Cu₃HfS₄ (space group I4̄2m, #121), in the TiCu₃S₄ lattice | HSE06 | computed band gap 0.0 eV
AlAg₅ (space group P4/mmm, #123), P = 6 GPa | HISS | computed band gap 0.0 eV